chlorinated monoclinic HfO2(-111) surface at a Cl coverage of 9.2 nm⁻², top Hf atom (originally bonded to 4 O and 3 Cl) carrying 3 HCOO (the surface has 3 Cl fewer), 1.31 nm² cell; r2SCAN+rVV10 (remark: includes the strain of a crowded layer); Bader net atomic charge (NAC) of Hf 2.68 e; total Bader charge on the ligands -2.14 e; Hf atom outward displacement 2.53 Å; shortest bond length between the Hf atom and the surface 2.05 Å; remaining back-bond count of the Hf atom to the surface 3
a-InZnO (In:Zn = 1:2), O atom (bonded to 1 In and 2 Zn at 1.88 to 2.12 Å), defect-free, quenched sample 2; DFT (r2SCAN) (remark: such values missed their lab check; a learned potential made the glass); ¹⁷O QCC (C_Q) 3.74 MHz; asymmetry ηQ of the quadrupole coupling tensor 0.31
the gas-phase reaction Bi(NHMe)3 → BiH(NHMe)2 + HN=CH2; PBE0-D3(BJ) (remark: not checked against measurements); one-step activation enthalpy at 298 K 171.6 kJ/mol; entropy of activation at 298 K and 1 bar (one step) -1 J/(mol K)
a-InGaO (In:Ga = 3:1), O atom (bonded to 4 In at 2.06 to 2.32 Å), defect-free, quenched sample 2; r2SCAN with semicore states (remark: such values missed their lab check; a learned potential made the glass); ¹⁷O QCC (C_Q) 1.70 MHz
Te(tBu)2 adsorbed on hydroxylated α-Al2O3(0001), with 15.3 bridging OH per nm², coverage 0.73 per nm², intact; r2SCAN+rVV10 (remark: not checked against measurements); Ead (negative values indicate attraction to the surface) -0.84 eV
monoclinic ZrO2 in P21/c, interstitial O, in its lowest form at each charge; hybrid DFT (HSE06) (remark: not checked against measurements); defect level E(+2/0) − Ev, hydrostatic strain with ΔV/V₀ = -1.5% 0.988 eV; defect level E(+2/0) − Ev, hydrostatic strain with ΔV/V₀ = +1.5% 1.021 eV; ε(+2/0) − E_VBM at -2% biaxial (001) strain 0.991 eV; ε(+2/0) − E_VBM at +2% biaxial (001) strain 1.029 eV; defect level E(+2/0) − Ev, uniaxially stressed along [100] to -1% strain 1.004 eV; defect level E(+2/0) − Ev, uniaxially stressed along [100] to +1% strain 0.990 eV
process CH3C(O)OOH + GeH2(GeH3)2 → CH3COOH + GeH(OH)(GeH3)2 in the aqueous phase, undissociated molecules at 1 mol/L in pure water, no explicit solvent; PBE0-D3(BJ)/SMD//B3LYP-D4 (remark: checked against only a few measurements); G(products) − G(reactants) at 25 °C -347.7 kJ/mol
c-boron nitride, interstitial Co atom (Co_i), in the lowest form on its migration path; DFT (PBEsol) (remark: a rival form or path lies close; not checked against measurements); V_rel (q = 0) 15.9 Å^3
a-InGaZnO4 model prepared by cooling at 3 K/ps, Ga atom (bonded to 4 O at 1.82 to 1.86 Å), defect-free, quenched sample 3; DFT (r2SCAN) (remark: such values missed their lab check; a learned potential made the glass); nuclear quadrupole coupling constant C_Q of ⁷¹Ga 11.8 MHz; asymmetry ηQ of the quadrupole coupling tensor 0.68
silicon (100)-(2×1) with a single fluorine on each dimer atom, etch step (*Si)2(*SiF)Si• + PF5(g) → (*Si)2(*SiF)SiF + PF4(g) (the dangling bond taking F from PF5), 1.18 nm² cell; HSE06-D3(BJ)//r2SCAN+rVV10 with a CCSD(T) cluster correction (remark: not checked against measurements); overall reaction energy, separated reactants to separated products 0.05 eV
hydroxylated α-cristobalite SiO2(101) surface with a single-silanol density of 4.9 OH/nm², etch step (*O)3Si(OH) + HF(g) + MeOH(g) → (*O)3SiF + CH3OH(g) + H2O(g) (HF replacing OH, with MeOH as the proton's relay), 1.63 nm² cell; r2SCAN+rVV10; ZPVE correction to the activation barrier from the adsorbed state 0.00 eV; zero-point contribution to the energy of the transition state above the separated reactants 0.15 eV; zero-point correction to the joint adsorption energy of both molecules before they react 0.15 eV; reaction ZPE change, ΔZPE_rxn (separated products minus separated reactants) 0.01 eV
oxidation of the Si–C bond in low-k OSG (modeled as a Si(OSiH3)3-CH3 cluster) by H2O2 in water, 3 further explicit waters, etchant at 1 mol/L, multistep oxidation; PBE0-D3(BJ)/SMD//B3LYP-D4 (remark: this method missed its lab check; the change with temperature is unreliable); log10 of the per-bond transition state theory rate in s⁻¹ at 80 °C in 1 M etchant -13.2
Ir(110)/w-AlN(0001)/Ir(110) capacitor in short circuit, 8 cation planes thick, fcc Ir strained to fit the film, abrupt single-domain model; TASK on r2SCAN+rVV10 geometries (remark: not checked against measurements); out-of-plane E-field in the film (negative if depolarizing) -3.3 MV/cm
c-boron phosphide, interstitial Ti atom (Ti_i), with the pure elements as reservoirs; r2SCAN with HSE06 band edges (remark: a lower state may be missing; not checked against measurements); defect formation energy at mid-gap 4.35 eV; lowest-formation-energy charge state at midgap 1 e
near-interfacial V_O in an amorphous Al2O3/InGaZn4O7 bilayer, both layers amorphous, 2.6 Å into the amorphous InGaZn4O7 from interface 2, total charge 0, reaction: the O vacancy + H2 → 2 H on its cations; r2SCAN+rVV10 (remark: one path at one site in one model; not checked against measurements); reverse barrier 1.20 eV
bare Ru(0001), C atom (bonded to H, 2 C and Hf, and to Ru of the surface) of intact adsorbed HfCp2Cl2, coverage 0.99 per nm²; r2SCAN ΔSCF on r2SCAN+rVV10 geometries (remark: not checked against measurements; at best metastable, as a reacted form is lower); core-level C 1s binding-energy shift (relative to C bonded to H, 2 C and Hf in gaseous HfCp2Cl2, after adding the adsorbate-free surface's work function) -0.87 eV; initial-state part of the C 1s shift (relative to C bonded to H, 2 C and Hf in gaseous HfCp2Cl2, after adding the adsorbate-free surface's work function) 1.50 eV; final-state (screening) part of the C 1s shift (relative to C bonded to H, 2 C and Hf in gaseous HfCp2Cl2, after adding the adsorbate-free surface's work function) -2.37 eV